Simulation summary

We ran transition-state theory on optB88-vdW//r2SCAN+rVV10 on the reaction O-H* + Hf(OtBu)4 → O-Hf(OtBu)3* + tBuOH (Hf(OtBu)4 = tetrakis(tert-butoxo)hafnium) at a full inhibitor layer of butanethiol (bound by BuSH + OH* → C4H9S* + H2O; 3.3 per nm²), less one molecule per cell, on a-HfO$_2$ with an OH site density of 6.7 sites/nm² (1.19 nm² cell, gas at 10 Pa) (remark: not checked against measurements; an unconfirmed saddle; one patch of a glass that a learned potential made; with estimated vibrations) and found that its log10 of the back-reaction rate constant in s⁻¹ at 250 °C is 11.6 and its log10 of the reactive sticking probability at 250 °C is -0.9.
We ran transition-state theory on optB88-vdW//r2SCAN+rVV10 on the reaction MoCl5 → MoCl4* + Cl* at a full inhibitor layer of butyl(dimethylamino)dimethylsilane (bound by SiMe2(nBu)(NMe2) → SiC8H20N* + ½ H2; 2.0 per nm²), less one molecule per cell, on bare W(110) (1.48 nm² cell, gas at 10 Pa) (remark: not checked against measurements; from a constrained structure, not a true saddle; other bonds change too; with estimated vibrations) and found that its log10 of the back-reaction rate constant in s⁻¹ at 400 °C is 9.0.
When the reaction C3H7Si* → C3H7* + Si* at a full inhibitor layer of trichloro(propyl)silane (bound by Si(nPr)Cl3 → SiC3H7* + 3 Cl*; 2.0 per nm²) on bare Mo(110) (1.54 nm² cell) is calculated with transition-state theory on optB88-vdW//r2SCAN+rVV10 (remark: r2SCAN+rVV10 missed its lab check on layers' densities and losses; other bonds change too; the products may lie far above their lowest places), the log10 of the back-reaction rate constant in s⁻¹ at 250 °C is 9.1.
When the reaction RuO4 → RuO3* + O* at a full inhibitor layer of ethanol (bound by EtOH → C2H5O* + ½ H2; 5.7 per nm²), less one molecule per cell, on bare Ru(0001) (1.57 nm² cell, gas at 10 Pa) is calculated with transition-state theory on r2SCAN+rVV10 (remark: not checked against measurements; an unconfirmed saddle; other bonds change too; the inhibitors move aside, over an unknown barrier; with estimated vibrations), the log10 of the back-reaction rate constant in s⁻¹ at 250 °C is 8.9 and the log10 of the reactive sticking probability at 250 °C is 0.0.
We ran transition-state theory on r2SCAN+rVV10 on the reaction [C2H3O2]* + MoO2Br2 → Br* + [C2H3O2]MoO2Br* at a full inhibitor layer of acetic acid (bound by AcOH → C2H3O2* + ½ H2; 5.6 per nm²) on TiN (100), bare (1.78 nm² cell, gas at 10 Pa) (remark: not checked against measurements; from a constrained structure, not a true saddle; in the adsorbed product the ligand only bridges to the surface; the constraint may raise the top; with estimated vibrations) and found that its log10 of the back-reaction rate constant in s⁻¹ at 400 °C is 7.6.
We ran transition-state theory on rev-vdW-DF2//r2SCAN+rVV10 on the reaction O-H* + AlMe3 → O-AlMe2* + CH4 (AlMe3 = trimethylaluminium) on a-Al$_2$O$_3$ with an OH site density of 7.2 sites/nm² (1.11 nm² cell, gas at 10 Pa) (remark: this method missed its lab check on sticking probabilities; a lower path may exist; one patch of a glass that a learned potential made; the slab has a lower form) and found that its log10 of the back-reaction rate constant in s⁻¹ at 250 °C is -6.5 and its log10 of the reactive sticking probability at 250 °C is 0.0.